First-principles data

Compound, Space group, System, Method, Volume per atom [Å^3/atom]
ZrNi6Al, P4/mmm, at 16 GPa, HISS, 11